At the r2SCAN+D3(BJ) level, Y2SeO5 (Aem2) shows a harmonic mean of the directional hole effective masses of 1.974 m0.

According to DFT (LDA), SnNa2Br4 (Cmmm) has a harmonic mean of the directional hole effective masses of 1.019 m0, a Hill shear modulus of 9.53 GPa, an E_VRH of 24.29 GPa, a VRH Poisson's ratio of 0.275 and a longitudinal acoustic velocity (polycrystalline average) of 2.733 km/s.

According to r2SCAN+D4, C2H7N3O2 (P-1) (at 2 GPa) (remark: doubtful) has a harmonic mean of the directional hole effective masses of 2.975 m0.

At the DFT-PBEsol level, AgNa5As2S8 (Pm) (uniaxial strain ε = +1.5% along [010]) (remark: doubtful) shows a harmonic mean of the directional hole effective masses of 2.752 m0.

At the DFT (r2SCAN) level, Sr5Se4Te (I4/m) shows a harmonic mean of the directional hole effective masses of 0.455 m0, a Hill shear modulus of 27.95 GPa, an E_VRH of 68.70 GPa, an elastic stiffness coefficient c11 of 90.74 GPa and an elastic stiffness coefficient c12 of 22.13 GPa.

According to AK13, HfAg3NaTe4 (P-43m) (uniaxial strain ε = +1.6% along [001]) has a harmonic mean of the directional hole effective masses of 0.754 m0.

According to MS-B86bl, C3F5AuClN (P21/m) (remark: doubtful) has a harmonic mean of the directional hole effective masses of 3.454 m0.

According to GFN1-xTB (tight binding), MoWSSe3 (Pm) (+1.6% [010] uniaxial strain, lateral dimensions fixed) (remark: doubtful: it relaxed to a cell whose proportions differ from the given one's by over 8%) has a harmonic mean of the directional hole effective masses of 1.043 m0, a strain energy per atom of 2.311 meV/atom and a uniaxial tensile stress (negative in compression) of 2.412 GPa.

According to DFT-PBEsol, Mg6Te5Se (C2/m) (+3.6% shear strain between [001] and [010]) has a harmonic mean of the directional hole effective masses of 0.296 m0, a strain energy per atom of 3.417 meV/atom and a shear component of the stress tensor of 1.225 GPa.

At the WC level, HgCsN3O6 (R3) shows a harmonic mean of the directional hole effective masses of 1.320 m0.

According to DFT-PBEsol, BiScS3 (P-1) has a harmonic mean of the directional hole effective masses of 0.436 m0.

At the vdW-DF level, NbTa3O10 (Cm) (at 4 GPa) (remark: doubtful) shows a harmonic mean of the directional hole effective masses of 2.127 m0.